DFT results

Formula & Case & Functional & Remark & Result \\
\hline
Ru(0001), with a quarter layer of O in hcp hollows (2×2) & C atom (bonded to 2 O and C) of intact adsorbed EtCOOH, coverage 0.99 per nm² & r2SCAN+rVV10 & - & shortest bond length C-O 1.23 Å; longest bond length C-O 1.31 Å; bond length C-C 1.50 Å; height above the adsorbate-free surface's top heavy atom 2.0 Å \\
clean CoSi2(111) surface with Si–Co–Si trilayer termination & C atom (bonded to 2 O and C, and to Si of the surface) of intact adsorbed CF3COOH, at a coverage of 0.91/nm² & r2SCAN+rVV10 & at best metastable, as a reacted form is lower & shortest bond length C-O 1.36 Å; longest bond length C-O 1.54 Å; bond length C-C 1.53 Å; bond length C-Si (to the surface) 2.03 Å; height above the adsorbate-free surface's top heavy atom 1.4 Å \\
amorphous Al2O3 with 7.2 OH per nm² & C atom (bonded to 2 O and C) of intact adsorbed tBuCOOH, coverage 0.90 per nm² & r2SCAN+rVV10 & one small patch, and a learned potential made the glass; the surface is metastable, as it has a lower form & shortest bond length C-O 1.24 Å; longest bond length C-O 1.31 Å; bond length C-C 1.51 Å; height above the adsorbate-free surface's top heavy atom 0.6 Å \\
amorphous SiO2 bearing 4.1 OH groups per square nanometer & C atom (in CO2; bonded to 2 O, and to O of the surface) of reacted CO2 (inserted into a surface Si-O bond), at a coverage of 0.69/nm² & r2SCAN+rVV10 & one small patch, and a learned potential made the glass; the surface is metastable, as it has a lower form; other products may be lower & shortest bond length C-O 1.20 Å; longest bond length C-O 1.35 Å; bond length C-O (to the surface) 1.33 Å; height above the adsorbate-free surface's top heavy atom -1.4 Å \\
bare Si(100), with buckled dimers (p(2×2)) & C atom (in C2F3O2; bonded to 2 O and C, and to Si of the surface) of reacted CF3COOH (split into C2F3O2 (on Si) and H (on Si)), coverage 0.85 per nm² & r2SCAN+rVV10 & other products may be lower & shortest bond length C-O 1.41 Å; longest bond length C-O 1.43 Å; bond length C-C 1.52 Å; bond length C-Si (to the surface) 2.02 Å; height above the adsorbate-free surface's top heavy atom 1.2 Å \\